HSE06 ΔSCF on r2SCAN+rVV10 geometries predicts that a C atom (in a molecule with no bond to the surface; bonded to 3 H and N; one of 8 alike) of intact adsorbed Zr(NMe2)4 on α-cristobalite SiO2(101) with 4.9 single silanols per nm² (coverage 0.61 per nm²) (remark: not checked against measurements; at best metastable, as a reacted form is lower) has a ΔEB(C 1s) referenced to the mean of 8 C atoms bonded to 3 H and N in gas-phase TDMAZ of 0.40 eV.

RPBE ΔSCF on r2SCAN+rVV10 geometries predicts that a C atom (in C5H4; bonded to H and 2 C, and to Rh of the surface; one of 4 alike) of the adsorbed product of the step C5H5* → C5H4* + H* (earlier: Cp is adsorbed alone) on uncovered (111) face of rhodium (adsorbed at a surface density of 1.01 × 10¹⁴ per cm²) (remark: not checked against measurements; the product may have lower forms) has a core-level C 1s binding-energy shift (relative to C bonded to H and 2 C in gaseous CpH, C-C 1.35 to 1.46 Å, after adding the adsorbate-free surface's work function) of -1.49 eV.

PBEsol ΔSCF on r2SCAN+rVV10 geometries gives a C atom (in C8H19N2OW; bonded to 3 H and C; one of 6 alike) of the adsorbed product of the step O-W(NtBu)2(NMe2)* + H2O → O-W(NtBu)2(OH)* + HNMe2 (earlier: W(NtBu)2(NMe2)2 binds at O-H and loses NMe2 as HNMe2) on (-111)-oriented monoclinic HfO2 after surface hydroxylation (2.3 × 10¹⁴ terminal and 2.3 × 10¹⁴ bridging OH groups/cm²) (adsorbed at a surface density of 0.76 × 10¹⁴ per cm²) (remark: not checked against measurements; the product may have lower forms) a core-level C 1s binding-energy shift (relative to C bonded to 3 H and C in gaseous W(NtBu)2(NMe2)2) of -0.12 eV.

r2SCAN ΔSCF on r2SCAN+rVV10 geometries predicts that a C atom (bonded to 3 H and N; one of 8 alike) of intact adsorbed Zr(NMe2)4 on adsorbate-free CoSi2(111) cut to expose an intact Si-Co-Si sandwich layer (adsorbed at a surface density of 0.91 × 10¹⁴ per cm²) (remark: not checked against measurements) has a core-level C 1s binding-energy shift (relative to C bonded to 3 H and N in gaseous Zr(NMe2)4, a mean over 8 such atoms, after adding the adsorbate-free surface's work function) of -0.18 eV, an initial-state part of the C 1s shift (relative to C bonded to 3 H and N in gaseous Zr(NMe2)4, a mean over 8 such atoms, after adding the adsorbate-free surface's work function) of 1.89 eV and a final-state (screening) part of the C 1s shift (relative to C bonded to 3 H and N in gaseous Zr(NMe2)4, a mean over 8 such atoms, after adding the adsorbate-free surface's work function) of -2.07 eV.

r2SCAN ΔSCF on r2SCAN+rVV10 geometries predicts that a C atom (bonded to 3 H and N; one of 4 alike) of intact adsorbed Hf(NEtMe)4 on bare MgO(100) (coverage 0.71 per nm²) (remark: not checked against measurements) has a carbon 1s core-electron binding-energy shift relative to C bonded to 3 H and N in gaseous Hf(NEtMe)4, averaged over 4 such atoms of -0.88 eV, a ground-state (initial-state) contribution to the C 1s binding-energy shift relative to C bonded to 3 H and N in gaseous Hf(NEtMe)4, averaged over 4 such atoms of 0.08 eV and a final-state part of the C 1s binding-energy shift vs. the mean of 4 C atoms bonded to 3 H and N in gas-phase Hf(NEtMe)4 of -0.96 eV.

HSE06 ΔSCF on r2SCAN geometries gives the As–F complex (AsSi–FC) in 4H-SiC (4H polytype, charge +2, on the C site with 4 Si at 1.89 Å and the Si site with 4 C at 1.89 to 1.90 Å, atom: C with 3 Si at 1.88 to 1.89 Å and 1 As at 1.98 Å, 2.0 Å from the defect) (remark: such values missed their lab check) a C 1s BE shift referenced to the same crystallographic site in the pristine host of 1.01 eV and a C 1s core-level shift with respect to the site-averaged pristine bulk value of 0.99 eV.

r2SCAN ΔSCF on r2SCAN+rVV10 geometries predicts that a C atom (in a molecule with no bond to the surface; bonded to 3 H and C; one of 2 alike) of intact adsorbed Ru(EtCp)2 on hydroxylated α-Al2O3(0001), with 15.3 bridging OH per nm² (coverage 0.73 per nm²) (remark: not checked against measurements) has a core-level C 1s binding-energy shift (relative to C bonded to 3 H and C in gaseous Ru(EtCp)2) of -0.97 eV, an initial-state part of the C 1s shift (relative to C bonded to 3 H and C in gaseous Ru(EtCp)2) of -0.12 eV and a final-state (screening) part of the C 1s shift (relative to C bonded to 3 H and C in gaseous Ru(EtCp)2) of -0.85 eV.

HSE06 ΔSCF on r2SCAN geometries predicts that the C–Ti complex (CO–TiGa) in monoclinic Ga2O3 (charge -1, on the O site with 4 Ga at 1.87 to 2.07 Å and the Ga site with 6 O at 1.94 to 2.07 Å, atom: C with 3 Ga at 1.88 to 2.00 Å and 1 Ti at 1.93 Å, part of the defect) (remark: such values missed their lab check) has a C 1s XPS chemical shift vs. interstitial C (q = +4) of -11.91 eV.

RPBE ΔSCF on r2SCAN+rVV10 geometries predicts that a C atom (bonded to 3 C and Ru, and to W of the surface) of intact adsorbed (2,4-dimethylpentadienyl)(ethylcyclopentadienyl)ruthenium on uncovered (110) face of tungsten (adsorbed at a surface density of 0.88 × 10¹⁴ per cm²) (remark: not checked against measurements; partly dissociated, with a bond stretched by over 18%) has a core-level C 1s binding-energy shift (relative to C bonded to 3 C and Ru in gaseous Ru(EtCp)(dmpd), 1.43, 1.43, 1.50 and 2.15 Å from its heavy neighbours, after adding the adsorbate-free surface's work function) of -0.51 eV.

RPBE ΔSCF on r2SCAN+rVV10 geometries predicts that a C atom (bonded to 3 H and N) of intact adsorbed HNEtMe on uncovered (111) face of iridium (adsorbed at a surface density of 0.98 × 10¹⁴ per cm²) (remark: not checked against measurements) has a core-level C 1s binding-energy shift (relative to C bonded to 3 H and N in gaseous HNEtMe, after adding the adsorbate-free surface's work function) of -0.51 eV.

PBEsol ΔSCF on HSE06 geometries gives a C atom (bonded to 1 C at 1.29 Å and 2 Si at 1.84 to 1.86 Å; bonded to the added C; 0.7 Å into the amorphous SiO2 from the interface) at interstitial C (charge +2; 1.6 Å into the amorphous SiO2 from the interface) in a stack of heterostructure of SiO2 on 4H-SiC with (1-100) substrate orientation (remark: atoms' shifts narrowly missed their lab check; one small model of the interface; includes a wider rearrangement of the stack; atoms move off their sites; includes this model's interface dipole) a C 1s binding energy minus its average over interior sites of the 4H-SiC without the defect of 1.48 eV, a C 1s core-level shift in the initial-state approximation, relative to the average for atoms inside the 4H-SiC in the absence of the defect of 0.71 eV and a C 1s CLS, final-state part (ref. mean line inside defect-free 4H-SiC) of 0.77 eV.

r2SCAN ΔSCF on r2SCAN+rVV10 geometries gives a C atom (in C4H12NSi; bonded to 2 H, N and C; one of 2 alike) of the adsorbed product of the step O-H* + SiH2(NEt2)2 → O-SiH2(NEt2)* + HNEt2 on hydroxylated anatase TiO2(001) slab with 4.7 terminally bound OH per nm² of surface (adsorbed at a surface density of 0.78 × 10¹⁴ per cm²) (remark: not checked against measurements; the real surface's full reconstruction is left out; the product may have lower forms) a C 1s CLS relative to the free SiH2(NEt2)2 molecule, C bound to 2 H, N and C of -0.55 eV, an initial-state part of the C 1s shift (relative to C bonded to 2 H, N and C in gaseous SiH2(NEt2)2) of 0.46 eV and a final-state (screening) part of the C 1s shift (relative to C bonded to 2 H, N and C in gaseous SiH2(NEt2)2) of -1.01 eV.

PBEsol ΔSCF on r2SCAN+rVV10 geometries gives a C atom (in C2H6Al; bonded to 3 H and Al; C-Al 2.02 Å) of the adsorbed product of the step AlHMe2 → AlMe2* + H* on uncovered (0001) face of cobalt (adsorbed at a surface density of 1.19 × 10¹⁴ per cm²) (remark: not checked against measurements; the product may have lower forms) a core-level C 1s binding-energy shift (relative to C bonded to 3 H and Al in gaseous AlHMe2, after adding the adsorbate-free surface's work function) of -1.51 eV.

PBEsol ΔSCF on r2SCAN geometries gives the N–S complex (NC–SC) in cubic diamond (C) (charge +1, atom: C with 3 C at 1.51 to 1.54 Å and 1 S at 1.68 Å, 1.7 Å from the defect) (remark: such values missed their lab check; one k-point can split like atoms by about 0.3 eV) a C 1s core-level binding energy shift from the defect-free crystal of 1.48 eV.

r2SCAN ΔSCF on r2SCAN+rVV10 geometries gives a C atom (bonded to 3 H and C; one of 2 alike) of intact adsorbed SiH3(NEt2) on uncovered (110) face of molybdenum (adsorbed at a surface density of 0.89 × 10¹⁴ per cm²) (remark: not checked against measurements; at best metastable, as a reacted form is lower; the hole is probably overscreened in this small cell; a charge-transfer final state, so the main line may lie higher) a core-level C 1s binding-energy shift (relative to C bonded to 3 H and C in gaseous SiH3(NEt2), after adding the adsorbate-free surface's work function) of -0.55 eV and a final-state (screening) part of the C 1s shift (relative to C bonded to 3 H and C in gaseous SiH3(NEt2), after adding the adsorbate-free surface's work function) of -1.59 eV.

PBEsol ΔSCF on r2SCAN+rVV10 geometries gives a C atom (in C12H33HfN4, which has no bond to the surface; bonded to 3 H and N; C-N 1.45 Å; one of 3 alike) of reacted Hf(NEtMe)4 (turned into C12H33HfN4 (with H from the slab, with no bond to the surface)) on Ru(0001) surface with a monolayer of hydrogen adsorbed at fcc hollow sites (adsorbed at a surface density of 0.63 × 10¹⁴ per cm²) (remark: not checked against measurements; other products may be lower; the hole is probably overscreened in this small cell; a charge-transfer final state, so the main line may lie higher) a core-level C 1s binding-energy shift (relative to C bonded to 3 H and N in gaseous Hf(NEtMe)4, a mean over 4 such atoms, after adding the adsorbate-free surface's work function) of 1.25 eV.

HSE06 ΔSCF on r2SCAN+rVV10 geometries gives a C atom (bonded to 3 H and N; C-N 1.47 Å; one of 3 alike) of intact adsorbed Zr(NEtMe)4 on hydroxylated (-111) face of monoclinic-phase ZrO2 bearing 4.5 bridging OH groups per square nanometer (adsorbed at a surface density of 0.75 × 10¹⁴ per cm²) (remark: not checked against measurements; a bond of the surface opens) a C 1s BE shift relative to the average over 4 C atoms with 3 H and one N neighbor in free Zr(NEtMe)4 molecules of -1.14 eV.

r2SCAN ΔSCF on r2SCAN+rVV10 geometries gives a C atom (bonded to 3 H and O; one of 4 alike) of intact adsorbed Ti(OMe)4 on OH/H-terminated Si(100)-(2×1) (one of each per dimer, all OH on the same side of the dimer row) (adsorbed at a surface density of 0.85 × 10¹⁴ per cm²) (remark: not checked against measurements; the surface is metastable, as it has a lower form; at best metastable, as a reacted form is lower) a core-level C 1s binding-energy shift (relative to C bonded to 3 H and O in gaseous Ti(OMe)4) of -0.87 eV, an initial-state part of the C 1s shift (relative to C bonded to 3 H and O in gaseous Ti(OMe)4) of 0.08 eV and a final-state (screening) part of the C 1s shift (relative to C bonded to 3 H and O in gaseous Ti(OMe)4) of -0.95 eV.

HSE06 ΔSCF on r2SCAN+rVV10 geometries gives a C atom (in C6H17N2OZr; bonded to 2 H, N and C; one of 2 alike) of the adsorbed product of the step O-Zr(NEtMe)3* + H2O → O-Zr(NEtMe)2(OH)* + HNEtMe (earlier: Zr(NEtMe)4 binds at O-H and loses NEtMe as HNEtMe) on hydroxylated (0001) slab of hexagonal La2O3 (OH coverage: 10.0 nm⁻²) (adsorbed at a surface density of 0.83 × 10¹⁴ per cm²) (remark: not checked against measurements; one of several forms of this termination; the surface is metastable, as it has a lower form; the product may have lower forms; a little less sure, as it converged slowly) a ΔEB C 1s (ref. C bonded to 2 H, N and C in gaseous TEMAZ) of -1.30 eV.

RPBE ΔSCF on r2SCAN+rVV10 geometries gives a C atom (bonded to 2 H, N and C) of intact adsorbed (3-aminopropyl)triethoxysilane on uncovered (111) face of copper (adsorbed at a surface density of 0.67 × 10¹⁴ per cm²) (remark: not checked against measurements) a core-level C 1s binding-energy shift (relative to C bonded to 2 H, N and C in gaseous APTES, after adding the adsorbate-free surface's work function) of -0.44 eV.

HSE06 ΔSCF on r2SCAN+rVV10 geometries gives a C atom (bonded to 3 H and N; C-N 1.50 Å) of intact adsorbed HNMe2 on AlN(0001), with three F for every four top Al atoms (coverage 1.00 per nm²) (remark: not checked against measurements; the slab has an unscreened polarization field; a bond of the surface opens) a carbon 1s core-electron binding-energy shift relative to C bonded to 3 H and N in gaseous HNMe2 of -0.33 eV.

r2SCAN ΔSCF on r2SCAN+rVV10 geometries gives a C atom (bonded to 3 H and C) of intact adsorbed EtOH on clean (111) facet of bixbyite-structured In2O3 (adsorbed at a surface density of 0.56 × 10¹⁴ per cm²) (remark: not checked against measurements) a C 1s chemical shift relative to C bonded to 3 H and C in gas-phase EtOH of -0.19 eV, an initial-state part of the C 1s shift (relative to C bonded to 3 H and C in gaseous EtOH) of 1.15 eV and a final-state (screening) part of the C 1s shift (relative to C bonded to 3 H and C in gaseous EtOH) of -1.34 eV.

PBEsol ΔSCF on r2SCAN+rVV10 geometries predicts that a C atom (in C4H10In; bonded to 3 H and C; one of 2 alike) of the adsorbed product of the step O-H* + InEt3 → O-InEt2* + C2H6 on hydroxylated wurtzite ZnO(0001) with a bridging OH density of 5.6 × 10¹⁴ cm⁻² (adsorbed at a surface density of 0.92 × 10¹⁴ per cm²) (remark: not checked against measurements; the slab has an unscreened polarization field; the product may have lower forms) has a core-level C 1s binding-energy shift (relative to C bonded to 3 H and C in gaseous InEt3) of -2.17 eV.

r2SCAN ΔSCF on r2SCAN+rVV10 geometries gives a C atom (bonded to 2 H and O, and to Ti of the surface) of intact adsorbed HCHO on pristine TiN (100) facet (adsorbed at a surface density of 0.86 × 10¹⁴ per cm²) (remark: not checked against measurements) a ΔBE(C 1s) vs. C bonded to 2 H and O in HCHO(g) (adsorbate-free surface work function added) of -7.55 eV, an initial-state part of the C 1s shift (relative to C bonded to 2 H and O in gaseous HCHO, after adding the adsorbate-free surface's work function) of -3.38 eV and a final-state (screening) part of the C 1s shift (relative to C bonded to 2 H and O in gaseous HCHO, after adding the adsorbate-free surface's work function) of -4.17 eV.

HSE06 ΔSCF on r2SCAN+rVV10 geometries gives a C atom (in C4H10Ga; bonded to 3 H and C; one of 2 alike) of reacted GaEt3 (split into C4H10ClGa (with Cl from the slab, on Cl) and C2H5 (on Ge)) on Si0.5Ge0.5(100)(2×1) surface with one chlorine atom bonded to each end of every dimer (adsorbed at a surface density of 0.82 × 10¹⁴ per cm²) (remark: not checked against measurements; one random arrangement of the alloy; other products may be lower) a C 1s BE shift from TEGa vapor (reference atom: C bonded to 3 H and C) of -0.25 eV.

r2SCAN ΔSCF on r2SCAN+rVV10 geometries predicts that a C atom (bonded to 3 H and N; one of 2 alike) of intact adsorbed HNMe2 on amorphous Si3N4 terminated with 4.3 F and 4.3 NH per nm² (adsorbed at a surface density of 0.86 × 10¹⁴ per cm²) (remark: not checked against measurements; one small patch, and a learned potential made the glass; the surface is metastable, as it has a lower form) has a carbon 1s core-electron binding-energy shift relative to C bonded to 3 H and N in gaseous HNMe2 of 0.12 eV, an initial-state part of the C 1s shift (relative to C bonded to 3 H and N in gaseous HNMe2) of 1.35 eV and a final-state (screening) part of the C 1s shift (relative to C bonded to 3 H and N in gaseous HNMe2) of -1.23 eV.

all-electron r2SCAN ΔSCF on r2SCAN+rVV10 geometries gives a C atom (bonded to 2 H and 2 C; C-C 1.50 to 1.53 Å; one of 2 alike) of gaseous cyclohexene (gas phase, single molecule) a C 1s core-level shift with respect to C bound to 4 H atoms in gaseous CH4 of -0.35 eV.

r2SCAN ΔSCF on r2SCAN+rVV10 geometries gives a C atom (bonded to 3 H and N; one of 2 alike) of intact adsorbed SiH3(NMe2) on bare Al(111) (coverage 0.91 per nm²) (remark: not checked against measurements; the hole is probably overscreened in this small cell) a core-level C 1s binding-energy shift (relative to C bonded to 3 H and N in gaseous SiH3(NMe2), after adding the adsorbate-free surface's work function) of -0.95 eV and a final-state (screening) part of the C 1s shift (relative to C bonded to 3 H and N in gaseous SiH3(NMe2), after adding the adsorbate-free surface's work function) of -2.31 eV.